## B₂NSb (space group P3m1, No. 156)
PBE+rVV10L results
DOS within ~0.4 eV of E_F: 0.232 states/eV per atom

## LaB₆ (lanthanum boride) (space group Pm3̄m, No. 221), (111) surface plane, d_slab = 4.8 Å
PBEsol results
IP: 4.13 eV

## Hg₂AsI (space group R3m, No. 160)
AM05 results
remark: doubtful: it includes the strain energy of another functional's geometry
formation energy per atom: -0.10 eV per atom

## CsCl-type MgRh, point defect V_Rh⁰, in the magnesium-rich limit, using a cell of 32 atoms
PET-MAD-S 1.6 (machine-learned potential) results
formation energy E_f: 0.26 eV

## Ta2NbC3 (space group P-3m1)
r2SCAN results
DOS within ~0.2 eV of E_F: 0.288 states/eV per atom

## LuAl₃ intermetallic (space group P6₃/mmc, No. 194)
r2SCAN results
lattice parameter a: 6.087 Å
c-axis lattice parameter: 4.580 Å

## Ta3Al5 (space group P4/mmm)
PBEsol results
lattice parameter a: 3.940 Å
c-axis lattice parameter: 8.263 Å

## GeO₂, film with its surfaces parallel to the (001) planes, thickness ≈ 7 Å, Nb substituted for the outermost Ge
PBEsol results
avg. NN distance r_NN: 1.895 Å
thickness d from the bottommost to the topmost atom: 5.877 Å
substituent–host nearest-neighbor distance in the film: 1.892 Å

## Hf4C3N (space group R-3m)
revPBE+D3(BJ) results
DOS within ~0.4 eV of E_F: 0.150 states/eV per atom

## chalcopyrite CuGaSe₂ (space group I4̄2d, No. 122), point defect Seᵢ⁰, 32-atom supercell, elemental reference states
PBEsol results
formation energy E_f: 2.06 eV

## Sn₂GeSi (space group P3m1, No. 156)
WC results
DOS within ~0.4 eV of E_F: 0.131 states/eV per atom

## PbSeO3 (space group P21/m), sheet, 2 layers
HSE06@PBE results
theoretical band gap: 4.41 eV
measured: bulk PbSeO3 (P21/m): band gap = 3.17 eV